First-principles data

Q: What does r2SCAN+rVV10 give for bare InP(110) (remark: a thin slab's edges, which may be those of its other face)?
A: The valence band maximum relative to the vacuum level is -5.41 eV and the conduction band minimum relative to the vacuum level is -4.07 eV.